Compound	Symmetry	Case	Method	Computed energy gap [eV]	expt.
Zr4GaSnN2	P-6m2	-	r2SCAN	0.00	-
thortveitite-type scandium pyrosilicate	-	(001) biaxial strain, ε = +2.4%	LDA	4.13	-
Ga₂Al₃P₃As₂	R3m	-	HSE06	1.92	-
MnFe₂Co₃	P4/mmm	(110) biaxial strain, ε = +1.2%	HSE06	0.00	-
LaAgAs	P6̄m2	-	vdW-DF-C09	0.00	-
vanadium(V) fluoride (VF₅)	Cc	-	HSE06+D3(BJ)	5.30	-
CsCl-type iron monosilicide	-	(111) biaxial strain, ε = -2%	PBEsol+DMFT	0.00	unstrained FeSi (cubic, P213): band gap = 0.06 eV (approximate, below 100 K; gap closes at higher temperature)
Mg₅Zr₃	I4/mmm	-	HSE06	0.00	-